MgIn$_{4}$Sn$_{4}$ [I4/mmm] by r²SCAN => number of electrons in occupied 5s states per In atom 1.4, In 5s-band center vs. E$_{F}$ (occupied states) -4.48 eV, number of electrons in occupied 5p states per In atom 1.7, In 5p-band center vs. E$_{F}$ (occupied states) -3.90 eV, number of electrons in occupied 5s states per Sn atom 1.6, Sn 5s-band center vs. E$_{F}$ (occupied states) -6.59 eV
LuCu2Si2 [I4/mmm] by r²SCAN => number of electrons in occupied 3p states per Si atom 3.2, Si 3p-band center vs. E$_{F}$ (occupied states) -3.96 eV
GdNiSi$_{2}$ [Cmcm] by r²SCAN => number of electrons in occupied 5d states per Gd atom 2.4, Gd 5d-band center vs. E$_{F}$ (occupied states) -2.96 eV, number of electrons in occupied 4f states per Gd atom 7.1, Gd 4f-band center vs. E$_{F}$ (occupied states) -5.03 eV, number of electrons in occupied 3d states per Ni atom 8.9, Ni 3d-band center vs. E$_{F}$ (occupied states) -2.64 eV
PbHBrF$_{2}$ [P2$_{1}$/m] by r²SCAN => number of electrons in occupied 4p states per Br atom 5.4, band center ε_4p − E$_{VBM}$ of occupied Br states -1.24 eV, number of electrons in occupied 2p states per F atom 5.6, band center ε_2p − E$_{VBM}$ of occupied F states -3.99 eV
TiCoPdSn [I$\bar{4}$m2] by r²SCAN => number of electrons in occupied 3d states per Ti atom 2.9, Ti 3d-band center vs. E$_{F}$ (occupied states) -2.20 eV, number of electrons in occupied 3d states per Co atom 7.9, Co 3d-band center vs. E$_{F}$ (occupied states) -2.25 eV, number of electrons in occupied 4d states per Pd atom 9.3, Pd 4d-band center vs. E$_{F}$ (occupied states) -4.12 eV
Sr$_{2}$Ir$_{3}$PtAs$_{4}$ [P$\bar{4}$m2] by r²SCAN => number of electrons in occupied 4p states per As atom 3.7, As 4p-band center vs. E$_{F}$ (occupied states) -4.53 eV
Ni$_{9}$PtGe$_{2}$ [P4/mmm] by r²SCAN => number of electrons in occupied 4p states per Ge atom 3.1, Ge 4p-band center vs. E$_{F}$ (occupied states) -4.96 eV
C19H16N4O [Cc] by r²SCAN+rVV10 => number of electrons in occupied 2p states per N atom 3.4, band center ε_2p − E$_{VBM}$ of occupied N states -5.76 eV
D023 Cu$_{3}$Zn [I4/mmm] by r²SCAN => number of electrons in occupied 3d states per Cu atom 9.8, Cu 3d-band center vs. E$_{F}$ (occupied states) -3.22 eV, number of electrons in occupied 3d states per Zn atom 10, Zn 3d-band center vs. E$_{F}$ (occupied states) -7.71 eV
YIr6B5 [C2/m] by r²SCAN => number of electrons in occupied 4d states per Y atom 1.9, Y 4d-band center vs. E$_{F}$ (occupied states) -3.65 eV, number of electrons in occupied 5d states per Ir atom 7.8, Ir 5d-band center vs. E$_{F}$ (occupied states) -4.07 eV, number of electrons in occupied 2p states per B atom 2.5, B 2p-band center vs. E$_{F}$ (occupied states) -5.47 eV
YFe2Co2B [Cmm2] by r²SCAN => number of electrons in occupied 2p states per B atom 2.8, B 2p-band center vs. E$_{F}$ (occupied states) -3.84 eV
CeScS$_{3}$ [Cmcm] by r²SCAN => number of electrons in occupied 5d states per Ce atom 1.8, number of electrons in occupied 4f states per Ce atom 1.2, Ce 4f-band center vs. E$_{F}$ (occupied states) -0.39 eV, number of electrons in occupied 3d states per Sc atom 1.6, number of electrons in occupied 3p states per S atom 4.7, S 3p-band center vs. E$_{F}$ (occupied states) -3.23 eV